Calculations on an Au dopant on a Zn site in zinc-blende ZnS (#216) with r²SCAN yield a Bader charge of the Au atom (defect charge +1) of 0.35 e and a Bader charge of the Au atom (defect charge -1) of 0.13 e.
With r2SCAN+rVV10, we obtain for Au in an interstitial position in gallium antimonide a Bader charge of the Au atom (defect charge +1) of -0.49 e and a Bader charge of the Au atom (defect charge 0) of -0.57 e.
Calculations on Au in an interstitial position in HZO (#2) (ordered alloy) with r²SCAN yield a Bader charge of the Au atom (defect charge +3) of 1.04 e, a Bader charge of the Au atom (defect charge +1) of 0.32 e and a Bader charge of the Au atom (defect charge -1) of -0.51 e.
Calculations on Au in an interstitial position in cubic In3AlAs4 (#215) (ordered alloy) with r2SCAN+rVV10 yield a Bader charge of the Au atom (defect charge +1) of -0.48 e.